Crystal; Symmetry; System; Theory; Result
MgTe3Zn2; Cmc21, orthorhombic; (010) face, 11.4 Å thick; hybrid DFT (HSE06); "mean distance to the nearest neighbour 2.671 Å; distance between the film's outermost nuclei 9.322 Å; shortest distance between two atoms 2.656 Å"
Fe11Si; Cmmm, orthorhombic; (010) face, 11.8 Å thick; DFT-PBEsol; "mean distance to the nearest neighbour 2.387 Å; distance between the film's outermost nuclei 9.854 Å; shortest distance between two atoms 2.336 Å"
Al3Ir2PdZr3; -; (10-10) surface slab, ~12 Å thick, indexed on the ordered crystal's axes, outermost Zr replaced by Ti; DFT-PBEsol; "mean distance to the nearest neighbour 2.592 Å; height between the outermost atoms 10.44 Å; distance from a replaced site to the nearest atom of the rest of the film 2.485 Å"
M-GdO4Ta; -; (110) face, 9.6 Å thick; DFT-PBEsol; "mean distance to the nearest neighbour 1.962 Å; distance between the film's outermost nuclei 8.576 Å; shortest distance between two atoms 1.844 Å"
Ga2N3Sc; Cmc21, orthorhombic; (010) face, 8.6 Å thick; hybrid DFT (HSE06); "mean distance to the nearest neighbour 1.912 Å; distance between the film's outermost nuclei 6.544 Å; shortest distance between two atoms 1.810 Å"
MoW8; I4/mmm, tetragonal; (110) face, 6.7 Å thick; DFT (r2SCAN); "mean distance to the nearest neighbour 2.683 Å; distance between the film's outermost nuclei 4.334 Å; shortest distance between two atoms 2.679 Å"
CuGaOS; P21/c, monoclinic; (001) face, 5.9 Å thick; hybrid DFT (HSE06); "mean distance to the nearest neighbour 1.998 Å; distance between the film's outermost nuclei 6.153 Å; shortest distance between two atoms 1.767 Å"
La4Mg3Y; P4/mmm, tetragonal; (110) face, 5.4 Å thick; DFT (r2SCAN); "mean distance to the nearest neighbour 3.338 Å; distance between the film's outermost nuclei 3.734 Å; shortest distance between two atoms 3.276 Å"
HgZn3Te4; Cm; (010) surface, 6.5 Å film; hybrid DFT (HSE06); "mean distance to the nearest neighbour 2.635 Å; distance between the film's outermost nuclei 4.952 Å; shortest distance between two atoms 2.595 Å"
CaMg3; P63/mmc, hexagonal; (10-11) face, 11.8 Å thick; DFT (r2SCAN); "mean distance to the nearest neighbour 3.175 Å; distance between the film's outermost nuclei 10.95 Å; shortest distance between two atoms 3.054 Å"
BaCaZn; -; (100) surface slab, ~14 Å thick, indexed on the ordered crystal's axes, outermost Ca replaced by Mg; DFT-PBEsol; "mean distance to the nearest neighbour 3.126 Å; height between the outermost atoms 11.64 Å; distance from a replaced site to the nearest atom of the rest of the film 2.801 Å"
AlCu2Ta; P4mm, tetragonal; (110) face, 6.0 Å thick; DFT (r2SCAN); "mean distance to the nearest neighbour 2.517 Å; distance between the film's outermost nuclei 4.255 Å; shortest distance between two atoms 2.438 Å"
Sc2Se2Te; Immm, orthorhombic; (100) face, 7.8 Å thick; hybrid DFT (HSE06); "mean distance to the nearest neighbour 2.609 Å; distance between the film's outermost nuclei 6.223 Å; shortest distance between two atoms 2.480 Å"
Mg3S2Se; Immm, orthorhombic; (010) face, 13.2 Å thick; hybrid DFT (HSE06); "mean distance to the nearest neighbour 2.584 Å; distance between the film's outermost nuclei 10.91 Å; shortest distance between two atoms 2.513 Å"
GeOSr3; Pnma, orthorhombic; (100) face, 3.5 Å thick; hybrid DFT (HSE06); "mean distance to the nearest neighbour 2.571 Å; distance between the film's outermost nuclei 2.147 Å; shortest distance between two atoms 2.406 Å"
INa2O6Sc; R-3, rhombohedral; (11-20) face, 5.5 Å thick; DFT (r2SCAN); "mean distance to the nearest neighbour 1.906 Å; distance between the film's outermost nuclei 4.981 Å; shortest distance between two atoms 1.797 Å"